First-principles data

Compound & Symmetry & System & Method & Remark & Surface formation energy [J/m²] \\
\hline
SmTlS$_2$ (samarium thallium sulfide) & R$\bar{3}$m & (11$\bar{2}$0) surface, 4.1 Å thick & PBEsol & - & 0.54 \\
Cd4SnSe5 & I4/mmm & (100) surface, 6.0 Å film & HSE06 & doubtful: it includes the strain energy of another functional's geometry & 0.57 \\
intermetallic Sc$_2$IrCo (1 1 0) & Fm$\bar{3}$m & 11.1 Å thick & r2SCAN & - & 1.96 \\
intermetallic V$_7$Ru (1 0 0) & I4/mmm & 6.3 Å thick & HSE06 & doubtful: it includes the strain energy of another functional's geometry & 3.03 \\